MgV2O4 (space group P1, No. 1) / r2SCAN+U / average volume of magnesium atoms by Bader partitioning 4.6 Å3 / average volume of vanadium atoms by Bader partitioning 8.5 Å3 / average volume of oxygen atoms by Bader partitioning 13.2 Å3
SmMn4Co8 (space group I4/mmm, No. 139) / DFT (r2SCAN) / average volume of samarium atoms by Bader partitioning 16.9 Å3 / average volume of manganese atoms by Bader partitioning 11.9 Å3 / average volume of cobalt atoms by Bader partitioning 13.5 Å3
C6H7CdI2NO (space group P-1, No. 2) / r2SCAN+rVV10 / average volume of nitrogen atoms by Bader partitioning 9.5 Å3 / average volume of hydrogen atoms by Bader partitioning 6.7 Å3 / average volume of cadmium atoms by Bader partitioning 19.5 Å3 / average volume of carbon atoms by Bader partitioning 11.0 Å3 / average volume of oxygen atoms by Bader partitioning 13.9 Å3 / average volume of iodine atoms by Bader partitioning 51.3 Å3
Na4HgI4 (space group I4/m, No. 87) / r2SCAN+rVV10 / average volume of sodium atoms by Bader partitioning 10.2 Å3 / average volume of mercury atoms by Bader partitioning 50.8 Å3 / average volume of iodine atoms by Bader partitioning 57.1 Å3
Zr2Rh (space group I4/mmm) / DFT (r2SCAN) / average volume of zirconium atoms by Bader partitioning 16.8 Å3 / average volume of rhodium atoms by Bader partitioning 23.1 Å3
Ba2CuGa5 (space group Cmcm) / DFT (r2SCAN) / average volume of barium atoms by Bader partitioning 27.6 Å3 / average volume of copper atoms by Bader partitioning 24.1 Å3 / average volume of gallium atoms by Bader partitioning 24.0 Å3
YCd3 (space group Fm-3m, No. 225) / DFT (r2SCAN) / average volume of yttrium atoms by Bader partitioning 17.1 Å3 / average volume of cadmium atoms by Bader partitioning 24.5 Å3
EuPd2Al3 (space group P6/mmm, No. 191) / DFT (r2SCAN) / average volume of europium atoms by Bader partitioning 19.1 Å3 / average volume of palladium atoms by Bader partitioning 27.1 Å3 / average volume of aluminum atoms by Bader partitioning 12.1 Å3
paraelectric lithium niobate / DFT (r2SCAN) / average volume of lithium atoms by Bader partitioning 3.3 Å3 / average volume of niobium atoms by Bader partitioning 8.8 Å3 / average volume of oxygen atoms by Bader partitioning 13.7 Å3
YCuAgSi2 (space group I-4m2, No. 119) / DFT (r2SCAN) / average volume of yttrium atoms by Bader partitioning 15.5 Å3 / average volume of copper atoms by Bader partitioning 14.4 Å3 / average volume of silver atoms by Bader partitioning 18.8 Å3 / average volume of silicon atoms by Bader partitioning 18.3 Å3
CaIrZnGa (space group C2/m, No. 12) / DFT (r2SCAN) / average volume of calcium atoms by Bader partitioning 14.0 Å3 / average volume of iridium atoms by Bader partitioning 25.9 Å3 / average volume of zinc atoms by Bader partitioning 18.6 Å3 / average volume of gallium atoms by Bader partitioning 17.1 Å3
BiCrO4 (space group Fddd, No. 70) / r2SCAN+U / average volume of bismuth atoms by Bader partitioning 16.2 Å3 / average volume of chromium atoms by Bader partitioning 7.8 Å3 / average volume of oxygen atoms by Bader partitioning 15.2 Å3